Calculated properties

Crystal & Symmetry & Case & Method & Remark & Result \\
\hline
Rh$_{2}$CoAl$_{4}$ & P4/mmm & Ag substituting for Rh (Ag$_{\mathrm{Rh}}$) (site 1 of 2), 1 in every 8 substituted & GGA-PBEsol & - & electronic DOS in a window of about ±0.4 eV centered on the Fermi energy 0.505 states/eV per atom \\
CaIrGaAl & R3m & - & HSE & - & electronic DOS in a window of about ±0.4 eV centered on the Fermi energy 0.318 states/eV per atom \\
Zr4C3 & Cmmm & - & vdW-DF-C09 & - & electronic DOS in a window of about ±0.4 eV centered on the Fermi energy 0.433 states/eV per atom \\
Sr8BiSb5 & I-4 & neutral Sb-on-Sr antisite (site 1 of 2), 28-atom cell & GGA-PBEsol & - & electronic DOS in a window of about ±0.4 eV centered on the Fermi energy 0.574 states/eV per atom \\
Mg9InGa2 & P4/mmm & Ge substituting for Ga, 12.5% Ge & HLE17 & - & electronic DOS in a window of about ±0.4 eV centered on the Fermi energy 0.391 states/eV per atom \\
Nb$_{2}$Pt$_{3}$S$_{6}$Se$_{4}$ & P3m1 & Cr substituting for Nb (Cr$_{\mathrm{Nb}}$) (next to 6 S), 1 in every 6 substituted & r²SCAN+rVV10 & - & electronic DOS in a window of about ±0.4 eV centered on the Fermi energy 0.252 states/eV per atom; degree of spin polarisation around E$_{F}$ -18.83 %; maximum site-projected spin moment 2.734 μ_B \\
Rb$_{2}$NbBr$_{4}$I$_{2}$ & I4/mmm & neutral Rb vacancy (V$_{\mathrm{Rb}}$), 36-atom supercell & GGA-PBEsol & doubtful: a missing or small moment may come from starting with too little spin, or none & electronic DOS in a window of about ±0.4 eV centered on the Fermi energy 0.709 states/eV per atom \\
LaAu$_{4}$Sb & F$\bar{4}$3m & - & WC & doubtful & electronic DOS in a window of about ±0.4 eV centered on the Fermi energy 0.350 states/eV per atom \\
1T-VSe$_{2}$ & P$\bar{3}$m1 & Mo substituting for vanadium (Mo$_{\mathrm{V}}$), 1 in every 9 substituted & r²SCAN+D3(BJ) & doubtful & electronic DOS in a window of about ±0.4 eV centered on the Fermi energy 0.553 states/eV per atom; degree of spin polarisation around E$_{F}$ 42.08 %; net spin magnetisation per cell 7.452 μ_B; maximum site-projected spin moment 1.246 μ_B \\
Fe$_{5}$Si$_{3}$ & Im$\bar{3}$m & Mn substituting for Fe (Mn$_{\mathrm{Fe}}$) (next to 8 Fe), doped with 10% manganese & HSE & - & electronic DOS in a window of about ±0.4 eV centered on the Fermi energy 0.172 states/eV per atom; degree of spin polarisation around E$_{F}$ 99.59 %; net spin magnetisation per cell 7 μ_B; maximum site-projected spin moment 3.376 μ_B \\
AuCu3-type UPb3 & Pm-3m & neutral U vacancy, 32-atom cell & BLYP & not the ground state & electronic DOS in a window of about ±0.4 eV centered on the Fermi energy 1.639 states/eV per atom; degree of spin polarisation around E$_{F}$ 57.01 %; net spin magnetisation per cell 17.44 μ_B; maximum site-projected spin moment 2.461 μ_B \\
Mg$_{14}$InSn & P4/mmm & neutral Mg vacancy (V$_{\mathrm{Mg}}$) (site 3 of 5), 32-atom supercell & HSE & - & electronic DOS in a window of about ±0.4 eV centered on the Fermi energy 0.355 states/eV per atom \\
Mo$_{4}$Cr$_{5}$ & I4/mmm & neutral Cr vacancy (V$_{\mathrm{Cr}}$) (14-fold site), 27-atom supercell & DFT-LDA & - & electronic DOS in a window of about ±0.4 eV centered on the Fermi energy 0.832 states/eV per atom \\
Hf2PdNi9 & P4/mmm & neutral Ni vacancy (site 3 of 4), 48-atom cell & r²SCAN+rVV10 & - & electronic DOS in a window of about ±0.4 eV centered on the Fermi energy 0.777 states/eV per atom; degree of spin polarisation around E$_{F}$ -47.18 %; net spin magnetisation per cell 8.917 μ_B; maximum site-projected spin moment 0.785 μ_B \\
rhombohedral La$_{2}$CoMnO$_{6}$ & - & Re substituting for Mn (Re$_{\mathrm{Mn}}$), 1 in every 4 substituted & r²SCAN & doubtful & electronic DOS in a window of about ±0.4 eV centered on the Fermi energy 0.144 states/eV per atom; degree of spin polarisation around E$_{F}$ -56.42 %; net spin magnetisation per cell 17.29 μ_B; maximum site-projected spin moment 2.927 μ_B \\
Ti$_{3}$InN$_{2}$ & P6$_{3}$/mmc & neutral Ti vacancy (V$_{\mathrm{Ti}}$) (6-fold site), 48-atom supercell & HSE & - & electronic DOS in a window of about ±0.4 eV centered on the Fermi energy 0.398 states/eV per atom \\